First-principles data

La2ZnVO6 (P4/mmm) by PBE → density of states within about 0.2 eV of the Fermi level 0.299 states/eV per atom, spin polarisation near the Fermi level 77.75 %, largest spin moment on one atom 0.776 μB
Ga4NPAs2 (R3m) by LDA → density of states within about 0.2 eV of the Fermi level 0.071 states/eV per atom
monoclinic LaTaFe4Si4 (#12) by PBE → density of states within about 0.2 eV of the Fermi level 0.837 states/eV per atom
trigonal Ni2CuAl2 (#156) by r2SCAN → density of states within about 0.2 eV of the Fermi level 0.544 states/eV per atom
1T-WS2 (P-3m1) by PBE → density of states within about 0.2 eV of the Fermi level 0.372 states/eV per atom, mean Fermi velocity 4.455 10⁵ m/s
Bi2RuFeO6 (Cm) by RPBE → density of states within about 0.2 eV of the Fermi level 0.492 states/eV per atom, spin polarisation near the Fermi level -74.88 %, largest spin moment on one atom 3.519 μB
orthorhombic Pt2Pd2GeV (#47) by LDA → density of states within about 0.2 eV of the Fermi level 0.777 states/eV per atom
orthorhombic ordered Si0.5Ge0.25Sn0.25 (#51), +1.6% uniaxial strain along [100], other dimensions held by LDA → density of states within about 0.2 eV of the Fermi level 0.102 states/eV per atom, energy relative to the unstrained cell 2.220 meV/atom, uniaxial stress, positive in tension 1.877 GPa